With r2SCAN, we obtain for Na4ReO5 (P-1) an electron band mass of 8.10 m0.